1. UCo2Si2 in Fmmm: DFT-HSE06 density of states within about 0.4 eV of the Fermi energy 0.355 states/eV per atom, highest spin moment of any atom 1.954 μB